DFT results

[PBE0-D3(BJ)] gas-phase reaction BiMe2I → BiMe2 + I: Bi-I distance to the leaving ligand in the reactant = 2.818 Å, total Wiberg-Mayer bond order to the leaving ligand = 0.90, relaxed force constant of the bond that breaks = 131 N/m, Bader charge on the leaving ligand in the reactant = -0.43 e, electronic dissociation energy to unrelaxed fragments = 265 kJ/mol
[PBE0-D3(BJ)] the gas-phase reaction BiH2I → BiH2 + I: Bi-I distance to the leaving ligand in the reactant = 2.806 Å, total Wiberg-Mayer bond order to the leaving ligand = 0.95, relaxed force constant of the bond that breaks = 139 N/m, Bader charge on the leaving ligand in the reactant = -0.38 e, electronic dissociation energy to unrelaxed fragments = 241 kJ/mol